reaction Al(N(CH3)2)(iPr-amd)* → Al(N(CH3)2)* + iPr-amd* on Al-terminated NiAl(100), iPr-amd: N,N'-diisopropylacetamidinate
functional: optB88-vdW//rev-vdW-DF2
remark: this method puts whole depositions too far uphill
reaction energy with each species adsorbed separately: -0.46 eV

In2O3 in the amorphous phase, O atom (bonded to 3 In at 2.03 to 2.15 Å) (the lower in coupling of 2 such), quenched sample no. 7, free of defects
functional: HSE06 on r2SCAN geometries
remark: such values missed their lab check; a learned potential made the glass
¹⁷O quadrupole coupling C_Q (eQV_zz/h): 3.44 MHz